Calculated properties

With r2SCAN+U+rVV10, we obtain for CuSi2O5 (P21/c) a bulk modulus of 84 GPa.

With r²SCAN, we obtain for NbKTeO6 (P41, No. 76) a bulk modulus of 110 GPa.

With r²SCAN, we obtain for TaKSi2O7 (P4/mbm, No. 127) a bulk modulus of 148 GPa.

With r2SCAN+D4, we obtain for Bi2Hg3Sb2 (R-3m, No. 166) a bulk modulus of 27 GPa.

Calculations on Cs3SeS4 (P1, No. 1) with r2SCAN+rVV10 yield a bulk modulus of 15 GPa.

Calculations on Sn2Cs2O3 (I213, No. 199) with r2SCAN+rVV10 yield a bulk modulus of 26 GPa.

Calculations on ThY6CaC10 (Pm, No. 6) with r²SCAN yield a bulk modulus of 98 GPa.

Calculations on AgY4Na3Se6S2 (P2/m, No. 10) with r²SCAN yield a bulk modulus of 44 GPa.

Calculations on W7Cs16O29 (Pm, No. 6) with r²SCAN yield a bulk modulus of 19 GPa.

Calculations on Nb4Ni3Ge7 (F222) with r²SCAN yield a bulk modulus of 158 GPa.

Calculations on CrB-type AlHf (Cmcm, No. 63) with r²SCAN yield a bulk modulus of 124 GPa.

Calculations on PtBaGe (P-6m2, No. 187) with r²SCAN yield a bulk modulus of 69 GPa.

With r²SCAN, we obtain for Ca2AsN3 (Cmc21, No. 36) a bulk modulus of 111 GPa.

With PBEsol, we obtain for ZnMn2W (Fm-3m, No. 225) a bulk modulus of 246 GPa.

With r²SCAN, we obtain for OsRh31Ge16 (Pm) a bulk modulus of 225 GPa.

With r²SCAN, we obtain for Al3Mn3Ge (P4/nmm, No. 129) a bulk modulus of 92 GPa.